At the r2SCAN+rVV10 level, TiHSe (P-6m2, no. 187) shows a magnetic moment of 0.29 μB per atom.
At the DFT-r2SCAN level, NaSc3S4 (P63/mmc) shows a magnetic moment of 0.00 μB per atom.